Sc₂TaCo (No. 44) (+2% biaxial strain parallel to (010)) was studied in AM05, where its near-Fermi-level density of states (DOS, window half-width ≈ 0.2 eV) equals 0.949 states/eV per atom and its average vF equals 2.510 10⁵ m/s.
Mg₅BeNiS₈ (No. 71) was studied in PBEsol+DMFT, where its largest lasting magnetic moment of any d shell in the paramagnetic regime equals 0.000 μ_B and its largest unscreened (instantaneous) d-shell local moment equals 1.046 μ_B.
Cu₂TeI₆ (No. 148) was studied in optB88-vdW, where its Hill shear modulus equals 7.04 GPa, its VRH Young's modulus equals 18.41 GPa, its C11 equals 33.06 GPa, its C12 equals 13.02 GPa and its C13 equals 9.26 GPa.
Within r2SCAN meta-GGA, In2B2NAs3 (Amm2) (at 6 GPa) is found to have a V/N of 16.4 Å3/atom.